First-principles data

| formula | system | theory | remark | length of the shortest germanium–germanium bond [Å] | maximum Ge–Ge bond length [Å] | Ge–W(ads) bond length [Å] |
|---|---|---|---|---|---|---|
| p(2×2) asymmetric-dimer reconstruction of clean Ge(100) | surface Ge atom (bonded to 3 Ge, and to W of the adsorbate; 0.5 Å below the adsorbate-free surface's top heavy atom) beside intact adsorbed WF6, coverage 0.78 per nm² | r2SCAN+rVV10 | partly dissociated, with a bond stretched by over 18% | 2.43 | 2.45 | 2.71 |